Calculated properties

Crystal  Symmetry  System  Theory  Longitudinal modulus, as AMSET was given it [GPa]
Ca₄Ag₂O₇  P2₁/c  -  strained cells' stresses (r2SCAN+U)  154
Si3As4  P-43m  temperature: 600, carriers: holes, doping: 19  strained cells' stresses (r2SCAN+rVV10)  131
2H-BaNiO₃  P6₃/mmc  -  strained cells' stresses (r2SCAN+U)  138
ordered MgSn₀.₅Si₀.₅As₂  I4̄  -  strained cells' stresses (r2SCAN)  97
cubic K₂Sn₂O₃  -  temperature: 900, bands: hse06, carriers: electrons, doping: 19  strained cells' stresses (r2SCAN+rVV10)  57
HfSe2  P-3m1  -  strained cells' stresses (r2SCAN+rVV10)  68
Cu₂MgBr₄  I4̄2m  -  strained cells' stresses (r2SCAN)  35
ordered Hg₀.₂₅Zn₀.₇₅Se  Pmn2₁  temperature: 600, bands: hse06, carriers: holes, doping: 19  strained cells' stresses (r2SCAN+rVV10)  96
Cu₂BeSiTe₄  I4̄  temperature: 300, bands: hse06, carriers: holes, doping: 19  strained cells' stresses (r2SCAN)  103
wurtzite GaN  P63mc  -  strained cells' stresses (r2SCAN)  349
lime (CaO)  -  temperature: 300, carriers: electrons, doping: 19  strained cells' stresses (r2SCAN+rVV10)  232
ZnSb2O6  P42/mnm  -  strained cells' stresses (r2SCAN)  325
Mg₅CdO₆  P3̄m1  temperature: 900, bands: hse06, carriers: electrons, doping: 19  strained cells' stresses (r2SCAN)  307
wurtzstannite Cu₂HgGeS₄  -  temperature: 300, bands: hse06, carriers: holes, doping: 19  strained cells' stresses (r2SCAN)  115
Ba₄In₂Te₂Se₅  P4/mbm  -  strained cells' stresses (r2SCAN)  52
Al₂SiTe  I4̄2d  -  strained cells' stresses (r2SCAN+rVV10)  103
AlSiP  P3m1  temperature: 600, bands: hse06, carriers: electrons, doping: 19  strained cells' stresses (r2SCAN)  165
tetradymite (Bi₂Te₂S)  -  temperature: 600, carriers: holes, doping: 19  strained cells' stresses (r2SCAN+rVV10)  55
Y₃GaS₆  R3  -  strained cells' stresses (r2SCAN)  108
Y2TeSe2  Immm  temperature: 600, carriers: holes, doping: 19  strained cells' stresses (r2SCAN+rVV10)  76
CdAlSbTe  R3m  temperature: 600, carriers: electrons, doping: 19  strained cells' stresses (r2SCAN+rVV10)  79
TlUO₂(HSeO₃)(SeO₃)  P2₁/c  -  strained cells' stresses (r2SCAN)  39
MgTe  F4̄3m  -  strained cells' stresses (r2SCAN)  56
BiRuTe  P2₁/c  temperature: 600, bands: hse06, carriers: electrons, doping: 19  strained cells' stresses (r2SCAN)  199